Calculated properties

At the HSE06 hybrid DFT level, monoclinic Ti$_2$CuO$_5$ (C2/c, monoclinic) shows a theoretical minimum vertical gap between the valence and conduction bands of 3.51 eV. According to r2SCAN shifted to the HSE06 gap, trigonal AlTlGeO$_4$ (P31c, trigonal) has an index of refraction at 589 nm for light polarized perpendicular to the c-axis of 1.84 and a refractive index along the c axis at 589 nm of 1.82. At the r2SCAN meta-GGA level, cubic Pd$_3$ErS$_4$ (Pm$\bar{3}$n, cubic) shows an electronic density of states at the Fermi level N(E$_F$) of 0.42 per eV per atom. According to r2SCAN meta-GGA, rhombohedral Co$_2$Fe$_7$Y$_3$ (R$\bar{3}$m, rhombohedral) has a modulus of rigidity of 61.0 GPa, a tensile modulus of 155 GPa, a Poisson coefficient of 0.27, a ρ of 6.88 g/cm^3, a bulk modulus B of 111 GPa and a universal anisotropy of 0.07. According to r2SCAN meta-GGA, Hf4Ru5Sn (P4/mmm) has an average volume per atom of 16.8 A^3/atom. According to r2SCAN meta-GGA, Cs2MgU3O12 (R-3m) has a first-neighbor distance r(U–O) of 1.90 Å, a first-neighbor distance r(Mg–O) of 2.07 Å and a first-neighbor distance r(Cs–O) of 3.34 Å. According to r2SCAN+rVV10, orthorhombic C$_{11}$H$_{16}$O$_3$ (C222$_1$, orthorhombic) has a modulus of rigidity of 8.4 GPa, a tensile modulus of 20.9 GPa, a Poisson coefficient of 0.25, a ρ of 1.44 g/cm^3, a bulk modulus B of 14.0 GPa and a universal anisotropy of 0.16. According to r2SCAN+rVV10, C12H44N4O16P4 (P-1) has an oxygen 2p occupation number per atom of 5.0, a centre of gravity of the occupied O 2p states with respect to the top of the valence band of -2.37 eV, a nitrogen 2p occupation number per atom of 3.2 and a centre of gravity of the occupied N 2p states with respect to the top of the valence band of -6.09 eV. According to r2SCAN meta-GGA, cubic TiRhBa$_2$O$_6$ (Fm$\bar{3}$m, cubic) has a first-neighbor distance r(Ti–O) of 1.98 Å, a first-neighbor distance r(Rh–O) of 2.02 Å and a first-neighbor distance r(Ba–O) of 2.82 Å. At the r2SCAN meta-GGA level, TiFeCo6 (P4/mmm) shows a volume-normalized absorption cross section of a small nanosphere in water (400–700 nm) of 11 μm²/μm³ and a volume-normalized absorption cross section of a small nanosphere in water (700–1350 nm) of 3.7 μm²/μm³. According to r2SCAN meta-GGA, trigonal Dy$_2$CF$_2$ (P$\bar{3}$m1, trigonal) has a conduction-band density-of-states effective mass of 1.3 m0, a CB effective density of states at 300 K of 3.9e+19 per cm³, an energy of the next conduction band above the lowest one of 3.04 eV, a hole mass of 2.3 m0, a hole density-of-states effective mass of 8.1 m0 and a valence-band effective DOS at 300 K of 5.8e+20 per cm³. At the r2SCAN meta-GGA level, triclinic Au$_2$Pd$_8$Ni (P$\bar{1}$, triclinic) shows an average volume per atom of 15.1 A^3/atom. According to r2SCAN meta-GGA, tetragonal Al$_4$Ir$_5$Sc (P4/mmm, tetragonal) has an electronic density of states at the Fermi level N(E$_F$) of 0.30 per eV per atom. At the r2SCAN meta-GGA level, TiNi12Si3 (P4/mmm) shows a titanium 3d occupation number per atom of 3.0, an occupied Ti 3d band centre relative to E$_F$ of -2.86 eV, a nickel 3d occupation number per atom of 8.9, an occupied Ni 3d band centre relative to E$_F$ of -2.17 eV, a silicon 3p occupation number per atom of 3.0 and an occupied Si 3p band centre relative to E$_F$ of -5.11 eV. According to r2SCAN+U, triclinic CoNb$_3$P$_6$O$_{24}$ (P1, triclinic) has a valence-band effective DOS at 300 K of 1.2e+21 per cm³, a ΔE to next VB (same spin) of 0.00 eV and an E$_{VBM}$ − E$_{VBM}$(opposite spin) of 0.02 eV. At the r2SCAN meta-GGA level, tetragonal Pt$_4$MgY$_2$Si$_3$ (P$\bar{4}$m2, tetragonal) shows an unscreened Drude ħω_p of 4.30 eV, a minimum Drude plasma frequency over polarization directions of 3.17 eV, a lowest volume plasmon energy E$_p$ of 17.72 eV, a −ε$_1$/ε$_2$ at 633 nm of 0.40, an α$_s$ (opaque sample) of 42 % and a visible light transmittance of a 10 nm film of 42 %. At the r2SCAN meta-GGA level, cubic AgPoF$_6$ (Fm$\bar{3}$m, cubic) shows a volume-normalized absorption cross section of a small nanosphere in water (400–700 nm) of 2.3 μm²/μm³ and a volume-normalized absorption cross section of a small nanosphere in water (700–1350 nm) of 46 μm²/μm³. At the r2SCAN meta-GGA level, orthorhombic Ag$_4$Mg$_9$La$_{11}$ (Cmmm, orthorhombic) shows a lanthanum 5d density of states at the Fermi energy per eV per lanthanum atom of 1.41, a lanthanum 4f density of states at the Fermi energy per eV per lanthanum atom of 0.13 and a silver 4d density of states at the Fermi energy per eV per silver atom of 0.047. According to r2SCAN meta-GGA, cubic ordered Ba$_{0.5}$Sr$_{0.5}$Ag (Fm$\bar{3}$m, cubic) has an unscreened Drude ħω_p of 4.30 eV, a lowest volume plasmon energy E$_p$ of 6.87 eV, an α$_s$ (opaque sample) of 46 %, a visible light transmittance of a 10 nm film of 44 % and a mean ε2 over 800–2500 nm (interband only, no Drude term) of 15. According to r2SCAN+U, tetragonal U$_3$InRb$_4$O$_{12}$ (I4/mmm, tetragonal) has a ΔE to next VB (same spin) of 1.09 eV and an E$_{VBM}$ − E$_{VBM}$(opposite spin) of 1.01 eV. At the r2SCAN meta-GGA level, hexagonal PdV$_2$C (P6$_3$/mmc, hexagonal) shows a vanadium 3d occupation number per atom of 3.8, an occupied V 3d band centre relative to E$_F$ of -2.62 eV, a palladium 4d occupation number per atom of 9.2, an occupied Pd 4d band centre relative to E$_F$ of -3.42 eV, a carbon 2p occupation number per atom of 3.3 and an occupied C 2p band centre relative to E$_F$ of -4.72 eV. At the r2SCAN+rVV10 level, monoclinic C$_{14}$H$_{10}$Cl$_2$Cu$_2$N$_4$ (P2$_1$/c, monoclinic) shows a hydrogen 1s occupation number per atom of 0.7, a centre of gravity of the occupied H 1s states with respect to the top of the valence band of -7.24 eV, a chlorine 3p occupation number per atom of 5.7 and a centre of gravity of the occupied Cl 3p states with respect to the top of the valence band of -2.92 eV. At the r2SCAN+U level, triclinic NiAgLi$_2$F$_6$ (P1, triclinic) shows a local magnetic moment on Ag of -0.56 μB and a local magnetic moment on Ni of 1.71 μB. According to r2SCAN meta-GGA, orthorhombic RbDyS$_2$O$_8$ (Pnna, orthorhombic) has a first-neighbor distance r(S–O) of 1.48 Å, a first-neighbor distance r(Dy–O) of 2.33 Å and a first-neighbor distance r(Rb–O) of 3.01 Å.